Simulation summary

| crystal | symmetry | case | functional | remark | surface energy per unit area [J/m²] |
|---|---|---|---|---|---|
| Nb$_{3}$W$_{4}$Mo(110) | P4mm, No. 99 | t$_{film}$ = 4.5 Å | r2SCAN+D3(BJ)-ATM+SOC | doubtful: it includes the strain energy of another functional's geometry | 3.21 |
| NaLiTa$_{2}$S$_{4}$(10-10) | P-3m1, No. 164 | t$_{film}$ = 11.6 Å | mBEEF | doubtful: it includes the strain energy of another functional's geometry | 1.32 |